Relaxed structures from a DFT study of the reaction As(CH3)3(g) → As(CH3)2* + CH3* (dissociative adsorption; As(CH3)2 goes to the P atom and CH3 to the Ga atom) at two bonded surface atoms (bare Ga and bare P) on clean GaP(110)

They can include metastable forms, forms that only their symmetry keeps from distorting, and reference structures, such as a clean host or a free molecule. Many lattices were held, and may come from another functional. Learned potentials proposed many of the starting structures, and made any amorphous part.

A slab (1 As, 3 C, 30 Ga, 21 H and 30 P atoms), relaxed in r2SCAN+rVV10 with the first 24 atoms held:
85
Lattice="11.5332 0 0 0 10.8736 0 0 0 27.5" pbc="T T F"
H 1.922 3.625 6
H 5.767 3.625 6
H 9.611 3.625 6
H 1.922 9.062 6
H 5.767 9.062 6
H 9.611 9.062 6
H 0 0.534 6.114
H 3.844 0.534 6.114
H 7.689 0.534 6.114
H 0 5.97 6.114
H 3.844 5.97 6.114
H 7.689 5.97 6.114
P 0 1.359 7.282
P 3.844 1.359 7.282
P 7.689 1.359 7.282
Ga 1.922 2.718 7.282
Ga 5.767 2.718 7.282
Ga 9.611 2.718 7.282
P 0 6.796 7.282
P 3.844 6.796 7.282
P 7.689 6.796 7.282
Ga 1.922 8.155 7.282
Ga 5.767 8.155 7.282
Ga 9.611 8.155 7.282
P 1.923 4.014 9.217
P 5.768 4.012 9.219
P 9.612 4.012 9.219
Ga 0 5.373 9.177
Ga 3.846 5.372 9.176
Ga 7.689 5.372 9.177
P 1.924 9.45 9.216
P 5.768 9.448 9.219
P 9.611 9.449 9.217
Ga 0 10.808 9.176
Ga 3.846 10.809 9.176
Ga 7.689 10.811 9.177
P 0.001 1.278 11.125
P 3.846 1.277 11.122
P 7.69 1.275 11.127
Ga 1.924 2.645 11.113
Ga 5.768 2.646 11.119
Ga 9.611 2.646 11.117
P 0.002 6.708 11.129
P 3.848 6.71 11.128
P 7.691 6.708 11.13
Ga 1.924 8.078 11.108
Ga 5.771 8.081 11.117
Ga 9.613 8.078 11.111
P 1.927 4.019 13.046
P 5.771 4.014 13.048
P 1.927 9.464 13.03
P 5.771 9.466 13.04
P 9.617 9.464 13.035
P 9.614 4.018 13.052
Ga 0.004 5.38 13.118
Ga 3.85 5.38 13.117
Ga 7.69 5.379 13.122
Ga 0.007 10.823 13.107
Ga 3.847 10.828 13.111
Ga 7.697 10.825 13.117
Ga 1.92 7.718 14.544
Ga 9.621 7.718 14.55
Ga 1.931 2.265 14.562
Ga 5.776 2.28 14.597
Ga 9.617 2.266 14.571
Ga 5.774 7.719 14.559
P 0.008 1.132 15.168
P 3.848 1.127 15.17
P 7.699 1.128 15.175
P 0.005 6.581 15.166
P 3.842 6.592 15.157
P 7.7 6.589 15.162
H 5.289 4.085 16.258
H 6.896 3.819 17.008
C 5.85 4.066 17.202
H 2.732 3.343 17.5
H 5.792 5.078 17.61
As 5.031 2.748 18.421
C 3.247 3.583 18.434
H 3.322 4.668 18.532
H 2.666 3.176 19.263
H 6.773 3.461 20.133
C 5.689 3.582 20.081
H 5.44 4.645 20.108
H 5.24 3.078 20.938

A slab (1 As, 3 C, 30 Ga, 21 H and 30 P atoms), relaxed in r2SCAN+rVV10 with the first 24 atoms held:
85
Lattice="11.5332 0 0 0 10.8736 0 0 0 27.5" pbc="T T F"
H 1.922 3.625 6
H 5.767 3.625 6
H 9.611 3.625 6
H 1.922 9.062 6
H 5.767 9.062 6
H 9.611 9.062 6
H 0 0.534 6.114
H 3.844 0.534 6.114
H 7.689 0.534 6.114
H 0 5.97 6.114
H 3.844 5.97 6.114
H 7.689 5.97 6.114
P 0 1.359 7.282
P 3.844 1.359 7.282
P 7.689 1.359 7.282
Ga 1.922 2.718 7.282
Ga 5.767 2.718 7.282
Ga 9.611 2.718 7.282
P 0 6.796 7.282
P 3.844 6.796 7.282
P 7.689 6.796 7.282
Ga 1.922 8.155 7.282
Ga 5.767 8.155 7.282
Ga 9.611 8.155 7.282
P 1.92 4.019 9.216
P 5.768 4.009 9.226
P 9.61 4.012 9.221
Ga 3.85 5.371 9.177
Ga 7.687 5.371 9.177
Ga 11.529 5.372 9.175
P 1.919 9.446 9.22
P 5.767 9.446 9.214
P 9.611 9.446 9.219
Ga 3.845 10.803 9.162
Ga 7.689 10.811 9.179
Ga 11.529 10.809 9.178
P 3.844 1.315 11.07
P 7.686 1.286 11.12
P 11.521 1.288 11.126
Ga 1.906 2.653 11.112
Ga 9.596 2.663 11.136
P 0.001 6.691 11.136
P 3.846 6.694 11.136
P 7.695 6.702 11.131
Ga 1.922 8.06 11.105
Ga 5.774 8.064 11.101
Ga 9.614 8.073 11.115
Ga 5.782 2.671 11.155
P 1.927 9.462 13.019
P 5.782 9.471 12.989
P 9.595 9.476 13.022
Ga 3.866 10.802 12.955
P 1.94 3.997 13.07
P 5.78 3.975 13.103
P 9.587 4.028 13.081
Ga 3.892 5.364 13.134
Ga 7.645 5.408 13.145
Ga 11.528 5.36 13.131
Ga 11.527 10.808 13.084
Ga 7.68 10.871 13.121
Ga 1.908 7.696 14.523
Ga 9.592 7.743 14.548
Ga 1.814 2.254 14.598
Ga 9.576 2.259 14.589
Ga 5.706 7.846 14.637
P 3.928 1.263 14.915
Ga 5.922 2.679 15.091
P 7.688 1.116 15.176
P 11.486 1.085 15.187
P 3.823 6.591 15.155
P 11.514 6.596 15.156
P 7.654 6.667 15.175
H 1.787 9.757 16.228
As 4.287 10.338 16.377
H 6.29 4.64 16.69
C 5.711 3.716 16.756
H 4.663 3.978 16.922
C 2.482 9.933 17.052
H 6.077 3.135 17.605
H 2.097 10.765 17.643
H 2.558 9.034 17.669
H 5.964 0.723 17.802
C 4.937 0.402 17.974
H 4.305 1.258 18.211
H 4.913 10.555 18.794

A slab (1 As, 3 C, 30 Ga, 21 H and 30 P atoms), relaxed in r2SCAN+rVV10 with the first 24 atoms held:
85
Lattice="11.5332 0 0 0 10.8736 0 0 0 27.5" pbc="T T F"
H 1.922 3.625 6
H 5.767 3.625 6
H 9.611 3.625 6
H 1.922 9.062 6
H 5.767 9.062 6
H 9.611 9.062 6
H 0 0.534 6.114
H 3.844 0.534 6.114
H 7.689 0.534 6.114
H 0 5.97 6.114
H 3.844 5.97 6.114
H 7.689 5.97 6.114
P 0 1.359 7.282
P 3.844 1.359 7.282
P 7.689 1.359 7.282
Ga 1.922 2.718 7.282
Ga 5.767 2.718 7.282
Ga 9.611 2.718 7.282
P 0 6.796 7.282
P 3.844 6.796 7.282
P 7.689 6.796 7.282
Ga 1.922 8.155 7.282
Ga 5.767 8.155 7.282
Ga 9.611 8.155 7.282
P 1.922 4.015 9.216
P 5.766 4.003 9.229
P 9.609 4.01 9.219
Ga 3.848 5.367 9.174
Ga 7.684 5.367 9.172
Ga 11.529 5.368 9.173
P 1.921 9.451 9.213
P 5.767 9.452 9.213
P 9.609 9.45 9.215
Ga 3.845 10.811 9.175
Ga 7.688 10.814 9.181
Ga 11.531 10.81 9.176
P 0.002 1.279 11.123
P 3.844 1.281 11.116
P 7.688 1.283 11.128
Ga 1.924 2.647 11.112
Ga 5.765 2.649 11.147
Ga 9.612 2.646 11.12
P 3.843 6.71 11.121
P 7.686 6.705 11.12
P 11.527 6.703 11.122
Ga 1.915 8.071 11.098
Ga 5.769 8.078 11.101
Ga 9.606 8.076 11.106
P 1.923 9.457 13.013
P 5.772 9.48 13.013
P 9.601 9.472 13.021
P 1.927 4.014 13.054
P 5.762 3.998 13.079
P 9.605 4.016 13.055
Ga 0 5.369 13.106
Ga 3.861 5.372 13.098
Ga 7.672 5.369 13.099
Ga 3.842 10.825 13.088
Ga 11.532 10.812 13.096
Ga 7.684 10.854 13.125
Ga 1.919 7.723 14.534
Ga 5.78 7.742 14.522
Ga 9.629 7.727 14.528
Ga 1.912 2.242 14.558
Ga 9.59 2.26 14.576
Ga 5.736 2.451 14.844
P 3.825 1.098 15.128
P 3.858 6.61 15.136
P 7.7 6.605 15.129
P 7.671 1.143 15.175
P 11.519 1.122 15.157
P 0.006 6.582 15.155
H 3.131 4.5 17.091
As 5.432 3.467 17.183
H 3.048 2.786 17.613
H 5.893 5.904 17.606
C 3.582 3.731 17.72
H 7.373 4.954 17.836
C 6.302 4.987 18.028
H 5.433 1.119 18.085
H 7.024 1.873 18.323
C 5.947 2.031 18.39
H 3.567 4.051 18.764
H 6.1 4.936 19.1
H 5.666 2.302 19.409

A slab (1 As, 3 C, 30 Ga, 21 H and 30 P atoms), relaxed in r2SCAN+rVV10 with the first 24 atoms held:
85
Lattice="11.5332 0 0 0 10.8736 0 0 0 27.5" pbc="T T F"
H 1.922 3.625 6
H 5.767 3.625 6
H 9.611 3.625 6
H 1.922 9.062 6
H 5.767 9.062 6
H 9.611 9.062 6
H 0 0.534 6.114
H 3.844 0.534 6.114
H 7.689 0.534 6.114
H 0 5.97 6.114
H 3.844 5.97 6.114
H 7.689 5.97 6.114
P 0 1.359 7.282
P 3.844 1.359 7.282
P 7.689 1.359 7.282
Ga 1.922 2.718 7.282
Ga 5.767 2.718 7.282
Ga 9.611 2.718 7.282
P 0 6.796 7.282
P 3.844 6.796 7.282
P 7.689 6.796 7.282
Ga 1.922 8.155 7.282
Ga 5.767 8.155 7.282
Ga 9.611 8.155 7.282
P 1.923 4.014 9.218
P 5.767 4.004 9.228
P 9.61 4.011 9.219
Ga 3.849 5.369 9.175
Ga 7.685 5.368 9.173
Ga 11.531 5.37 9.174
P 1.922 9.45 9.214
P 5.767 9.453 9.213
P 9.61 9.451 9.215
Ga 0 10.811 9.177
Ga 3.845 10.812 9.175
Ga 7.689 10.815 9.181
P 0.001 1.281 11.124
P 3.845 1.282 11.117
P 7.689 1.283 11.13
Ga 1.924 2.649 11.118
Ga 9.611 2.649 11.121
Ga 5.767 2.65 11.148
P 3.845 6.71 11.123
P 7.687 6.706 11.121
P 11.529 6.703 11.126
Ga 1.917 8.071 11.1
Ga 5.77 8.08 11.103
Ga 9.608 8.078 11.106
P 1.923 9.458 13.013
P 5.772 9.481 13.015
P 9.601 9.473 13.023
P 1.928 4.016 13.06
P 5.763 3.998 13.081
P 9.606 4.017 13.058
Ga 0.001 5.371 13.112
Ga 3.862 5.374 13.102
Ga 7.672 5.371 13.101
Ga 3.842 10.826 13.088
Ga 11.532 10.814 13.097
Ga 7.685 10.856 13.128
Ga 1.918 7.726 14.535
Ga 5.779 7.742 14.525
Ga 9.625 7.728 14.531
Ga 1.916 2.244 14.563
Ga 9.592 2.26 14.578
Ga 5.737 2.45 14.846
P 3.828 1.095 15.128
P 3.856 6.612 15.138
P 7.698 6.604 15.134
P 7.672 1.143 15.18
P 11.521 1.122 15.159
P 0.005 6.587 15.158
H 3.084 4.473 17.042
As 5.396 3.473 17.178
H 3.014 2.761 17.573
H 5.811 5.917 17.597
C 3.533 3.713 17.683
H 7.301 4.99 17.863
C 6.226 5.009 18.033
H 5.456 1.117 18.056
H 6.997 1.938 18.384
C 5.912 2.047 18.396
H 3.495 4.04 18.724
H 6.002 4.96 19.101
H 5.567 2.292 19.402
